Calculated properties

PtNiSi2 (Pmn21, No. 31) was studied in LAK, where its density of states within about 0.4 eV of the Fermi level equals 0.276 states/eV per atom.

Within GGA-PBEsol, a neutral S-on-Re antisite in MoRe3S4Te4 (R3m) (48-atom cell) is found to have a density of states within about 0.4 eV of the Fermi level of 0.307 states/eV per atom.